r2SCAN+rVV10 run on TiPdTe4 (P-3m1) finished: lattice parameter along the a axis = 3.932 angstrom, unit cell dimension c = 11.88 angstrom
HSE06 run on YLuBi2O8 (C2) finished: lattice parameter along the a axis = 7.204 angstrom, b lattice parameter = 11.06 angstrom, unit cell dimension c = 5.200 angstrom, density ρ = 8.698 g/cm3, mean NN distance = 2.062 angstrom, cell angle beta (conventional cell) = 131.8 °
r2SCAN+rVV10 run on ordered PtS0.5Se1.5 (P3m1) finished: lattice parameter along the a axis = 3.686 angstrom, unit cell dimension c = 10.52 angstrom
PBEsol run on SrPdMnGe2 (I-4m2) finished: lattice parameter along the a axis = 4.253 angstrom, unit cell dimension c = 10.52 angstrom, density ρ = 6.880 g/cm3, mean NN distance = 2.649 angstrom, smallest interatomic separation = 2.489 angstrom